DFT results

cubic scandium sesquioxide, Mg–Zr defect pair (Mg_Sc–Zr_Sc), most stable configuration of each charge state; r2SCAN (remark: the pair may not be bound; not checked against measurements); lowest principal value of the elastic dipole (positive if it expands the crystal) (charge -2, Fermi level at the valence band top) 4.2 eV; middle principal value of the elastic dipole (positive if it expands the crystal) (charge -2, Fermi level at the valence band top) 6.7 eV; highest principal value of the elastic dipole (positive if it expands the crystal) (charge -2, Fermi level at the valence band top) 7.7 eV